GaAs, H-Sn pair (Hᵢ–Sn(Ga)), charge +1, spin 1/2, about C3v symmetry by r²SCAN on HSE06 geometries (remark: this charge is never the stable one) => total spin population on the As atoms 0.41 electrons, total spin population on the Ga atoms 0.14 electrons, total spin population on the H atoms 0.14 electrons, total spin population on the Sn atoms 0.31 electrons